Simulation summary

Formula & Case & Theory & Remark & Energetically favoured defect charge q throughout the energy gap of single-layer WS₂ [e] \\
\hline
O dangling bond (backed by three Hf) with Cl in place of the O near the interface of amorphous HfO2 on monolayer WS2 & distance from interface 2 into the amorphous HfO₂: 1.5 Å & HISS & one site in one model; shallow levels aren't counted & 0.00 \\